When ordered Sr0.5Ca0.5Ni2F6 [No. 12] is calculated with HSE, the shortest center-to-vertex distance in the F coordination polyhedron is 1.989 Å and the maximum distance from F to its first-shell neighbors is 2.042 Å.
When SiF4 [No. 15] is calculated with HSE06+D3, the shortest center-to-vertex distance in the F coordination polyhedron is 1.564 Å and the maximum distance from F to its first-shell neighbors is 1.564 Å.
We ran HSE06+D3 on V2MgO2F8 [No. 12] and found that its shortest center-to-vertex distance in the F coordination polyhedron is 1.794 Å and its maximum distance from F to its first-shell neighbors is 1.991 Å.
We ran r²SCAN on CdHfF6 [P4/mmm] (-2.25% biaxial strain in the (001) plane) (remark: doubtful: two programs disagree under PBEsol) and found that its shortest center-to-vertex distance in the F coordination polyhedron is 1.909 Å and its out-of-plane strain ε⊥ for the (001) orientation is 0.557 %.
When C6H6BFO2 [No. 14] is calculated with HSE06+D3, the shortest center-to-vertex distance in the F coordination polyhedron is 1.356 Å and the maximum distance from F to its first-shell neighbors is 1.356 Å.
We ran r²SCAN on V2OF5 [No. 5] ((001) in-plane biaxial strain of -1.2%) (remark: doubtful: the cells may be in different spin or electronic states, so their differences needn't come from the stated change) and found that its shortest center-to-vertex distance in the F coordination polyhedron is 1.921 Å, its maximum distance from F to its first-shell neighbors is 1.969 Å and its out-of-plane strain ε⊥ for the (001) orientation is 0.725 %.